First-principles data

crystal; symmetry; method; remark; result
CuAuS₄Cl₂; C2, #5; DFT-LDA; doubtful: it includes the strain energy of another functional's geometry; energy of formation -0.29 eV per atom
NaAlAsH; P6₃mc, #186; GW (G0W0 from HSE06); -; calculated band gap 3.38 eV